First-principles data

crystal, case, theory, electron affinity χ [eV]
SnBiSbTe₄, atomically thin sheet, GGA-PBE, 4.40